r2SCAN meta-GGA gives Ti8IrPt7Ge8 (Pm) a magnetic moment per atom of 0.00 μB/atom.